First-principles data

formula  system  method  remark  result
amorphous InGaO_x (In/Ga = 1/1)  O atom (bonded to 2 In and 1 Ga; 2.58 Å from the defect) at an O vacancy with one H 2.1 Å away (charge -1; as H on metal; the missing O was bonded to 1 In and 2 Ga; the metals nearest to the vacant site are Ga at 1.4 Å, In at 1.7 Å, Ga at 2.5 Å, Ga at 3.4 Å and Ga at 3.4 Å)  DFT (r2SCAN)  such values missed their lab check; a learned potential made the glass; the structure isn't a minimum in HSE06; metals trap two of the electrons, and in HSE06 such forms are almost never as stable as charge +1  nuclear quadrupole coupling constant C_Q of ¹⁷O 4.47 MHz; EFG tensor asymmetry 0.52
amorphous InGaO_x (In/Ga = 3/1)  O atom (bonded to 4 In; 3.82 Å from the defect) at interstitial H (charge -1; as a hydroxyl; nearest metals In at 2.6 Å, In at 2.6 Å, In at 3.0 Å, In at 3.0 Å and Ga at 3.2 Å)  LAK on r²SCAN geometries  such values missed their lab check; a learned potential made the glass; it may ionize in a larger cell; metals trap two of the electrons, and in HSE06 such forms are almost never as stable as charge +1; includes a lasting rearrangement of the glass  nuclear quadrupole coupling constant C_Q of ¹⁷O -1.03 MHz